Calculated properties

Within PBEsol, a neutral Sn_i center in Hf2TaSn2Se10 (space group C2/m) (45 atoms per supercell) (remark: doubtful: the cells may differ in a second way, such as a distortion that only some of them made, so their differences needn't come from the stated change) is found to have a D(E) averaged from about 0.4 eV below to about 0.4 eV above EF of 0.242 states/eV per atom.

Within HSE06, a neutral Pt vacancy in Ca2PtPdSn4 (space group Amm2) (32-atom cell) is found to have a D(E) averaged from about 0.4 eV below to about 0.4 eV above EF of 0.305 states/eV per atom.

Within HSE06, Zr substituting for Hf in HfPdCuGa (space group F-43m) (1 in 8) is found to have a D(E) averaged from about 0.4 eV below to about 0.4 eV above EF of 0.275 states/eV per atom.

Hg4Sn2SiGeAs8 (space group Amm2) was studied in HSE06, where its D(E) averaged from about 0.4 eV below to about 0.4 eV above EF equals 0.075 states/eV per atom.

Within SOGGA, W3Co2Al3 (space group P-62m) is found to have a D(E) averaged from about 0.4 eV below to about 0.4 eV above EF of 0.746 states/eV per atom.

A K_La center (12-fold site) in La5Ag2Sn (space group I4/mcm) (1-in-20 replacement) was studied in PBEsol, where its D(E) averaged from about 0.4 eV below to about 0.4 eV above EF equals 1.275 states/eV per atom.

Within AM05, La2Pt2Pd4B (space group I4/mmm) is found to have a D(E) averaged from about 0.4 eV below to about 0.4 eV above EF of 0.351 states/eV per atom.

Within HSE06, a Hf_Cu center in L12 AuCu3 (space group Pm-3m) (1-in-24 replacement) is found to have a D(E) averaged from about 0.4 eV below to about 0.4 eV above EF of 0.257 states/eV per atom.